orthorhombic Ag6 Cd1 Sb1 [#25]
functional: r²SCAN
density: 9.81 g/cm³
energy relative to competing phases: 33 meV per atom
E_coh per atom: 2.60 eV/atom
DOS at E_F: 0.28 per eV per atom

tetragonal Ru2 Si2 Sr1 [#139]
functional: r²SCAN
magnetic moment per atom: 0.00 μB per atom

orthorhombic K2 O1 [#62]
functional: HSE06+D3
computed smallest valence-to-conduction band separation at the same k-point: 4.10 eV
density: 2.83 g/cm³
experiment: K2 O1 (CaF2 type, Fm-3m): density 2.32 g/cm³

trigonal B4 Ba1 Pt6 [#164]
functional: r²SCAN
magnetic moment per atom: 0.00 μB per atom

tetragonal La1 Li1 Se2 [#141]
functional: r²SCAN+rVV10
cell volume per atom: 26.3 Å^3/atom

cubic Bi1 Ca1 Pt1 [#216]
functional: PBEsol
density: 9.80 g/cm³
DOS at E_F: 0.66 per eV per atom

tetragonal B1 Os1 [#109]
functional: r²SCAN
magnetic moment per atom: 0.00 μB per atom

rhombohedral Br1 In1 Se1 [#160]
functional: HSE06
computed band-gap energy: 2.64 eV